Calculated properties

Formula & Space group & System & experimental value & Theory & Result \\
\hline
NbMn₄P₅ & Pmn2₁, #31 & without spin polarization & - & DFT (r2SCAN) & mass per unit volume 6.32 g/cm^3; crystal binding energy relative to isolated atoms 4.11 eV atom⁻¹; N(E_F) 0.892 per eV per atom \\
Zn₃GeO₅ & P2₁, #4 & - & - & DFT (r2SCAN) & mass per unit volume 5.00 g/cm^3; energy relative to competing phases 38 meV per atom; crystal binding energy relative to isolated atoms 4.19 eV atom⁻¹ \\
InGeSb & P3, #143 & - & - & r2SCAN+rVV10 & mass per unit volume 5.61 g/cm^3; energy relative to competing phases 48 meV per atom; crystal binding energy relative to isolated atoms 3.25 eV atom⁻¹; N(E_F) 0.07 per eV per atom \\
LiNiO₂ & C2/c, #15 & - & LiNiO2 (R-3m): density = 4.8 g/cm³ & r2SCAN+U & mass per unit volume 4.86 g/cm^3; energy relative to competing phases 15 meV per atom \\
CoPd₁₇Ge₃Si₆ & Amm2, #38 & - & - & DFT (r2SCAN) & mass per unit volume 9.62 g/cm^3; crystal binding energy relative to isolated atoms 4.79 eV atom⁻¹; N(E_F) 0.181 per eV per atom \\
RhOCl & F-43m & - & - & DFT (r2SCAN) & mass per unit volume 4.97 g/cm^3; crystal binding energy relative to isolated atoms 3.98 eV atom⁻¹ \\
MnGa₂Cl₈ & Pc, #7 & - & - & r2SCAN+U+rVV10 & mass per unit volume 2.83 g/cm^3; energy relative to competing phases -22 meV per atom \\
ScCuSi & P6̄2m, #189 & - & density = 4.85 g/cm³ (Fe2P type, X-ray density, X-ray powder diffraction) & DFT (r2SCAN) & mass per unit volume 4.90 g/cm^3; energy relative to competing phases -46 meV per atom; crystal binding energy relative to isolated atoms 4.89 eV atom⁻¹; N(E_F) 0.16 per eV per atom \\
PrZn3MnN4 & Pm & - & - & DFT (r2SCAN) & mass per unit volume 6.64 g/cm^3; energy relative to competing phases 53 meV per atom; N(E_F) 0.09 per eV per atom \\
Cu₄FeTiO₆ & Cm, #8 & - & - & r2SCAN+U & mass per unit volume 5.36 g/cm^3; energy relative to competing phases 25 meV per atom \\
FeO & P4₂/mmc, #131 & - & FeO (Fm-3m): density = 5.8 g/cm³ (293 K) & r2SCAN+U & mass per unit volume 4.90 g/cm^3 \\
Nb4VO12 & P1 & - & - & r2SCAN+U & mass per unit volume 4.75 g/cm^3; energy relative to competing phases 49 meV per atom \\
Bi₂O₃ & P6₃mc, #186 & - & Bi2O3 (P21/c): cohesive energy = 3.61 eV per atom (heats of formation); Bi2O3 (α (bismite), P21/c): density = 9.371 g/cm³ (X-ray) & DFT (r2SCAN) & mass per unit volume 10.15 g/cm^3; energy relative to competing phases 52 meV per atom; crystal binding energy relative to isolated atoms 3.85 eV atom⁻¹ \\
Sr₃ScInSb₄ & Pnnm, #58 & - & - & DFT (r2SCAN) & mass per unit volume 5.01 g/cm^3; energy relative to competing phases 39 meV per atom; crystal binding energy relative to isolated atoms 3.49 eV atom⁻¹ \\
Ca₃P₂ & R3̄c, #167 & - & Ca3P2 (tetragonal): density = 2.51 g/cm³ (288 K) & DFT (r2SCAN) & mass per unit volume 2.09 g/cm^3; energy relative to competing phases 35 meV per atom; crystal binding energy relative to isolated atoms 3.90 eV atom⁻¹ \\
AuGe₂O₃(BO₃) & Pnna, #52 & - & - & DFT (r2SCAN) & mass per unit volume 4.68 g/cm^3; energy relative to competing phases 122 meV per atom; crystal binding energy relative to isolated atoms 5.06 eV atom⁻¹ \\
NiCoSe₄ & P2/m, #10 & - & - & DFT (r2SCAN) & mass per unit volume 6.65 g/cm^3; energy relative to competing phases 16 meV per atom; N(E_F) 0.23 per eV per atom \\
Ni2Ga2O5 & Cmcm & - & - & r2SCAN+U & mass per unit volume 6.29 g/cm^3; energy relative to competing phases 32 meV per atom \\
Mo₂Ga₂C & P6₃/mmc, #194 & - & - & DFT (r2SCAN) & mass per unit volume 7.89 g/cm^3; energy relative to competing phases 22 meV per atom; crystal binding energy relative to isolated atoms 5.06 eV atom⁻¹; N(E_F) 0.35 per eV per atom \\
AuSbF₂ & P1, #1 & - & - & r2SCAN+rVV10 & mass per unit volume 8.36 g/cm^3; energy relative to competing phases 56 meV per atom; crystal binding energy relative to isolated atoms 3.72 eV atom⁻¹; N(E_F) 0.12 per eV per atom \\
Au2Ti2O5 & C2/m & no spin & - & r2SCAN+U & mass per unit volume 8.07 g/cm^3 \\
ordered GaTe₀.₅Se₀.₅ & Cm, #8 & - & - & r2SCAN+rVV10 & mass per unit volume 5.21 g/cm^3; energy relative to competing phases 18 meV per atom; crystal binding energy relative to isolated atoms 3.35 eV atom⁻¹ \\
KB₆ & Pm3̄m, #221 & without spin polarization & KB6 (cubic, Pm-3m): density = 2.28 g/cm³ (theoretical density) & DFT (r2SCAN) & mass per unit volume 2.31 g/cm^3; crystal binding energy relative to isolated atoms 5.51 eV atom⁻¹; N(E_F) 0.17 per eV per atom \\
Cu₂RhTiO₆ & Cccm, #66 & - & - & DFT (r2SCAN) & mass per unit volume 5.97 g/cm^3; energy relative to competing phases 77 meV per atom; crystal binding energy relative to isolated atoms 5.01 eV atom⁻¹; N(E_F) 0.12 per eV per atom \\